{"compound": "bare Si(111), with adatoms and rest atoms (2×2)", "system": "recoil ejection of Si from the surface, recoil atom: outermost Si, Si–Si bonds to surface: 4, direction: outward normal, recoil energy: 6.834 eV, cell area: 1.54 nm², temperature: 0 K, trajectories: 1", "method": "r2SCAN molecular dynamics", "rise in potential energy 8.04 fs into the simulation [eV]": 1.00, "rise in potential energy 17.19 fs into the simulation [eV]": 2.62, "rise in potential energy 26.39 fs into the simulation [eV]": 3.84, "rise in potential energy 40.66 fs into the simulation [eV]": 4.76, "rise in potential energy 59.53 fs into the simulation [eV]": 5.08, "rise in potential energy 82.85 fs into the simulation [eV]": 5.41}
{"compound": "hydroxylated monoclinic HfO2(001), with 7.6 bridging OH per nm², then modified (OH replaced by Br: 3.8 per nm²)", "system": "recoil ejection of HfBr from the surface, outward-normal kick to the whole HfBr group incl. shared ligands, 5 Hf-O and 1 Br-Hf bonds to the surface, Hf 2.60 Å below the highest atom, 1.06 nm² cell, 0 K, one trajectory, 11.91 eV recoil", "method": "r2SCAN molecular dynamics", "remark": "may be off, as the trajectory didn't conserve energy well", "rise in potential energy 253.3 fs into the simulation [eV]": 8.51, "rise in potential energy 313.3 fs into the simulation [eV]": 8.26, "rise in potential energy 368.52 fs into the simulation [eV]": 8.20, "rise in potential energy 424.74 fs into the simulation [eV]": 9.00, "rise in potential energy 499.67 fs into the simulation [eV]": 8.59, "rise in potential energy 595.02 fs into the simulation [eV]": 9.18}
{"compound": "bare Ru(0001)", "system": "one impact of a neutral 25 eV F atom, incident along the normal, on a line that passes 0.77 Å from Ru at the top and 1.30 Å from Ru 2.0 Å below the top, slab at 0 K, depths below the host's highest atom, negative above it", "method": "r2SCAN molecular dynamics", "remark": "one trajectory, not a mean", "rise in potential energy 0.5 fs into the simulation [eV]": -2.14, "rise in potential energy 4.3 fs into the simulation [eV]": -3.48, "rise in potential energy 8 fs into the simulation [eV]": -3.39, "rise in potential energy 12.9 fs into the simulation [eV]": 13.91, "rise in potential energy 18.4 fs into the simulation [eV]": 0.23, "rise in potential energy 23.4 fs into the simulation [eV]": 2.14}
{"compound": "amorphous SiO2 with 1.4 free OH groups per nm²", "system": "recoil ejection of Si(OH) from the surface, 1.45 nm² cell, 0 K, one simulation of a 20.29 eV kick along the outward normal to the whole Si(OH) unit, which is anchored by 3 Si-O bonds and whose Si sits 1.05 Å below the top atom", "method": "r2SCAN molecular dynamics", "remark": "a learned potential made the glass", "rise in potential energy 5.77 fs into the simulation [eV]": 2.19, "rise in potential energy 11.57 fs into the simulation [eV]": 5.11, "rise in potential energy 18.46 fs into the simulation [eV]": 7.82, "rise in potential energy 27.92 fs into the simulation [eV]": 9.93, "rise in potential energy 39.55 fs into the simulation [eV]": 11.23, "rise in potential energy 57.46 fs into the simulation [eV]": 11.68}
{"compound": "initially bare Al(100), then modified (added O: 6.3 per nm²)", "system": "recoil ejection of O from the surface, kick along the outward normal to the O atom, which has 3 O-Al bonds to the surface and is outermost, 1.27 nm² cell at 0 K, one trajectory after a recoil of 11.14 eV", "method": "r2SCAN molecular dynamics", "rise in potential energy 53.33 fs into the simulation [eV]": 9.02, "rise in potential energy 66.39 fs into the simulation [eV]": 9.14}
{"compound": "fluorinated α-Al2O3(0001), with 15.3 bridging F per nm², then modified (O replaced by 2 F: 1.5 per nm²)", "system": "recoil ejection of AlF2 from the surface, 1.37 nm² cell, 0 K, one simulation of a 11.42 eV kick along the outward normal to the whole AlF2 unit, which is anchored by 3 Al-F bonds and whose Al sits 1.10 Å below the top atom", "method": "r2SCAN molecular dynamics", "rise in potential energy 9.11 fs into the simulation [eV]": 1.35, "rise in potential energy 19.09 fs into the simulation [eV]": 3.27, "rise in potential energy 30.23 fs into the simulation [eV]": 4.79, "rise in potential energy 43.05 fs into the simulation [eV]": 5.96, "rise in potential energy 57.64 fs into the simulation [eV]": 6.96, "rise in potential energy 76.83 fs into the simulation [eV]": 7.99}
{"compound": "Si0.5Ge0.5(100)(2×1) with one H at each end of every dimer, after taking up 3.3 × 10¹⁴ HF/cm²", "system": "recoil ejection of GeHSiF3 from the surface, single 6.279 eV recoil event, entire GeHSiF3 fragment knocked perpendicularly away from the surface, initially held by 2 Ge–Ge bonds with its Ge atom 3.13 Å lower than the highest atom, lateral cell area 1.22 nm², 0 K", "method": "r2SCAN molecular dynamics", "rise in potential energy 316.3 fs into the simulation [eV]": 4.34}
{"compound": "(100) face of TiN with no adsorbed species", "system": "one impact of a neutral 5 eV F atom, normal incidence, on a line 1.08 Å from N at the top and 1.12 Å from Ti 0.2 Å below the top, slab at 0 K, depth measured down from the highest host atom, negative above it", "method": "r2SCAN molecular dynamics", "remark": "the total energy wasn't well conserved; one trajectory, not a mean", "rise in potential energy 50.8 fs into the simulation [eV]": -0.64, "rise in potential energy 62 fs into the simulation [eV]": -0.69, "rise in potential energy 86.3 fs into the simulation [eV]": -1.03, "rise in potential energy 122.5 fs into the simulation [eV]": -0.07, "rise in potential energy 228.9 fs into the simulation [eV]": -0.79, "rise in potential energy 304.7 fs into the simulation [eV]": -1.77}